{"compound": "AgScZrSe₄", "space_group": "Imma", "method": "DFT (PBE)", "E_form [eV atom⁻¹]": -1.2}
{"compound": "MgNbS2Cl", "space_group": "P3m1", "method": "r2SCAN+rVV10", "total magnetic moment per atom [μB per atom]": 0.0}
{"compound": "Mn3O2F4", "space_group": "P42/mnm", "method": "r2SCAN+U", "cell volume per atom [Å³/atom]": 12}
{"compound": "HoAu₃", "space_group": "C2/m", "method": "DFT (PBE)", "bulk modulus B0 [GPa]": 107}
{"compound": "RbSbO₂", "space_group": "C2/c", "method": "r2SCAN+rVV10", "crystal density [g/cm^3]": 4.92, "energy above the lowest-energy combination of other phases [meV atom⁻¹]": -41, "cohesive energy (E_coh) [eV atom⁻¹]": 4.01}
{"compound": "Na₂NiN", "space_group": "P-3m1", "system": "double counting: fixed, kelvin: 600", "method": "PBEsol+DMFT at 600 K with a fixed double counting, paramagnetic", "charge gap of the paramagnetic DMFT solution [eV]": 0.0, "ratio of the DMFT effective mass to the band mass": 1.4, "Sommerfeld constant per formula unit calculated within DMFT [mJ/(mol K²)]": 3.9, "max. long-lived local moment mz (DMFT, PM phase) [Bohr magnetons]": 0.1, "largest single-axis instantaneous local moment from dynamical mean-field theory [Bohr magnetons]": 1.09}
{"compound": "Ag2Mn3Cl8", "space_group": "C2/m", "method": "r2SCAN+U+rVV10", "remark": "the magnetic order is undecided", "total magnetic moment per atom [μB per atom]": 0.0}
{"compound": "TlFeO₃", "space_group": "P6₃/mmc", "method": "r2SCAN meta-GGA", "maximum local magnetic moment [Bohr magnetons]": 3.71, "saturation magnetisation μ_0M_s [T]": 0.00, "energy by which FM order is favored over the best competing order [meV per magnetic atom]": -227}
{"compound": "RbAl(SO₄)₂", "space_group": "P-3m1", "method": "HSE06 hybrid DFT", "theoretical band-gap energy [eV]": 7.7}
{"compound": "FeCrO2(OH)2", "space_group": "Fdd2", "method": "a test of r2SCAN's magnetic order (no splitting calculated)", "HSE06 mean altermagnetic band splitting [eV]": 0.000}
{"compound": "TiP-type HfP", "method": "r2SCAN meta-GGA", "shear modulus G [GPa]": 90.4, "elastic modulus (E) [GPa]": 226}
{"compound": "K2Ag3Pb2O6", "space_group": "P-31m", "method": "r2SCAN meta-GGA", "crystal density [g/cm^3]": 6.90, "energy above the lowest-energy combination of other phases [meV atom⁻¹]": 37, "cohesive energy (E_coh) [eV atom⁻¹]": 3.43, "density of states at the Fermi energy [per eV per atom]": 0.12}
{"compound": "Hf4Nb2N5", "space_group": "R-3m", "method": "r2SCAN meta-GGA", "shear modulus G [GPa]": 90, "elastic modulus (E) [GPa]": 242}
{"compound": "KPdF₃", "space_group": "Pnma", "method": "r2SCAN meta-GGA", "crystal density [g/cm^3]": 4.39, "cohesive energy (E_coh) [eV atom⁻¹]": 3.59, "observed": "density 4.4 g/cm³ (orthorhombic, GdFeO3 type, calculated from X-ray cell)"}
{"compound": "Y₂Ru₂BeB₃", "space_group": "P2₁", "method": "r2SCAN meta-GGA", "crystal density [g/cm^3]": 6.78, "cohesive energy (E_coh) [eV atom⁻¹]": 5.96, "density of states at the Fermi energy [per eV per atom]": 0.65}
{"compound": "MnF₂", "space_group": "Pbcn", "method": "r2SCAN+U", "E_form [eV atom⁻¹]": -3.0, "observed": "MnF2 (P42/mnm): formation enthalpy -795 kJ/mol (single crystal, 298 K)"}